DFT results

At the DFT (r2SCAN) level, V_Pt^0 (next to 4 Mo and 8 W) in W3Mo3Pt2 (P-4m2) (32-atom simulation cell) shows an average outward relaxation of the first-neighbor shell around the defect of -0.045 Å and a greatest distance moved by any host atom of 0.063 Å.
At the DFT (r2SCAN) level, Ru_Al^0 (next to 4 Al and 4 Ru) in TiRuAl2 (F-43m) (32-atom simulation cell) shows an average outward relaxation of the first-neighbor shell around the defect of 0.000 Å and a greatest distance moved by any host atom of 0.056 Å.
At the DFT (r2SCAN) level, V_Sc^0 (next to 3 As, 2 Ge and 10 Sc) in Sc10Ge3As3 (P-62m) (32-atom simulation cell) shows an average outward relaxation of the first-neighbor shell around the defect of -0.014 Å and a greatest distance moved by any host atom of 0.132 Å.
According to DFT (r2SCAN), a neutral Ag vacancy in HfAuAg (I4mm) (27-atom cell) has an average outward relaxation of the first-neighbor shell around the defect of -0.050 Å and a greatest distance moved by any host atom of 0.152 Å.
According to DFT (r2SCAN), a neutral Sc vacancy (site 4 of 5) in Sc12GaAl3 (P4/mmm) (32-atom cell) has an average outward relaxation of the first-neighbor shell around the defect of -0.039 Å and a greatest distance moved by any host atom of 0.296 Å.
At the DFT (r2SCAN) level, a neutral N vacancy (6-fold site) in Ca3MnN3 (Cmcm) (56-atom cell) shows an average outward relaxation of the first-neighbor shell around the defect of 0.178 Å and a greatest distance moved by any host atom of 0.178 Å.
At the DFT (PBEsol) level, V_Si^0 (site 2 of 12) in SnGe3Si12 (P1) (48-atom simulation cell) shows an average outward relaxation of the first-neighbor shell around the defect of -0.480 Å and a greatest distance moved by any host atom of 1.247 Å.
At the DFT (r2SCAN) level, Na_Zr^0 in Na2MgZrSe4 (P2/m) (32-atom simulation cell) shows an average outward relaxation of the first-neighbor shell around the defect of 0.187 Å and a greatest distance moved by any host atom of 0.213 Å.
At the DFT (r2SCAN) level, V_Ge^0 in TiIrGe (Pnma) (24-atom simulation cell) shows an average outward relaxation of the first-neighbor shell around the defect of -0.214 Å and a greatest distance moved by any host atom of 0.360 Å.
According to DFT (PBEsol), a neutral Ba vacancy in BaAuGa (P213) (24-atom cell) has an average outward relaxation of the first-neighbor shell around the defect of -0.017 Å and a greatest distance moved by any host atom of 0.195 Å.
At the r2SCAN+D3(BJ) level, Se_S^0 (site 2 of 2) in Hf4S2Se5Te (P3m1) (48-atom simulation cell) shows an average outward relaxation of the first-neighbor shell around the defect of 0.035 Å and a greatest distance moved by any host atom of 0.043 Å.
According to DFT (r2SCAN), Au_La^0 in La2Rh3AuGa4 (P-4m2) (30-atom simulation cell) has an average outward relaxation of the first-neighbor shell around the defect of -0.021 Å and a greatest distance moved by any host atom of 0.158 Å.